crystal, symmetry, system, theory, remark, formation energy [eV/atom], observed
tetragonal MoNbSi6V8, I-42m, -, DFT (LDA), -, -0.55, -
cubic ordered Zn0.25Cd0.75Te, P-43m, -, DFT (LDA), -, -0.36, -
cubic Co3Ru, Pm-3m, -, AM05, doubtful: it includes the strain energy of another functional's geometry, 0.15, -
antifluorite rubidium selenide, -, -, DFT (PBEsol), -, -1.06, -
orthorhombic ordered Si0.75Ge0.25O2, Immm, -, SevenNet-0 (machine-learned potential), -, -2.38, -
trigonal Fe2Mn, P-3m1, -, SevenNet-l3i5 (machine-learned potential), -, 0.02, -
tetragonal NbO12SnSr4Ti2, I4/mmm, -, DFT (PBE), -, -2.79, -
PtSSe, P21/m, "sheet, 1 layer", rev-vdW-DF2, -, -0.33, -
Zr2TiPdSi4, Pm, -, PET-OMAD-S (machine-learned potential), -, -0.76, -
tetragonal AuHf2, I4/mmm, -, PET-OMat-S (machine-learned potential), -, -0.45, -
rhombohedral AlInO3, R3c, -, rSCAN, doubtful: it includes the strain energy of another functional's geometry, -2.52, -
Ga3BP4, R3m, -, DFT (PBEsol), doubtful: it includes the strain energy of another functional's geometry, -0.23, -
triclinic ordered BeZn1.5Cd0.5Te3, P1, -, DFT (PBEsol), -, -0.36, -
monoclinic MoNiPt4Si5W, Pm, -, DFT (PBEsol), -, -0.50, -
tetragonal Ge2MoSi2Ta, I4_1md, -, DFT (PBE), -, -0.27, -
rhombohedral ordered Mg0.8Cd0.2Se, R3m, -, PET-MAD-S 1.6 (machine-learned potential), -, -1.33, -
trigonal Ga2NP, P3m1, -, PET-OMat-S (machine-learned potential), -, -0.21, -
monoclinic ordered Pb2SnS2Te0.5Se0.5, C2, -, DFT (PBEsol), -, -0.46, -
tetragonal Bi5Na2Sn, I4/mmm, -, DFT (r2SCAN), -, -0.09, -
tetragonal Al2CuNi, P4/mmm, -, DFT (PBE), -, -0.44, -
WC-type TaC, P-6m2, -, PET-MAD-S 1.6 (machine-learned potential), -, -0.29, "TaC (cubic, Fm-3m): formation enthalpy -142.7 kJ/mol (298 K)"
orthorhombic IrPdSi2, Pmn2_1, -, DFT (r2SCAN), doubtful: it includes the strain energy of another functional's geometry, -0.66, -
orthorhombic Al4IrNiPt2, Pmm2, -, DFT (PBE), doubtful: it includes the strain energy of another functional's geometry, -0.83, -
rhombohedral ordered In0.4Ga0.2Al0.4P, R3m, -, DFT (PBEsol), -, -0.37, -
rhombohedral Al4HgNi, R-3m, -, MACE-MPA-0 (machine-learned potential), -, -0.19, -
rhombohedral ordered InP0.6As0.2Sb0.2, R3m, -, PET-MAD-S 1.6 (machine-learned potential), -, -0.32, -
rhombohedral Al9Ba3Sr2, R3m, -, PET-MAD-S 1.6 (machine-learned potential), -, -0.28, -
TaMoN2, P63/mmc, -, PET-OMat-S (machine-learned potential), -, -0.84, -
monoclinic BiGe2Sb3Se3Te5, Cm, -, optB88-vdW, doubtful: it includes the strain energy of another functional's geometry, -0.07, -
trigonal PtSeTe, P3m1, "2D sheet, 1-layer", rev-vdW-DF2, doubtful: it includes the strain energy of another functional's geometry, -0.25, -
MgCr2Se4, Fd-3m, -, DFT (PBEsol), -, -0.68, -
tetragonal FeMn, P4/mmm, -, DFT (PBEsol), doubtful, 0.00, -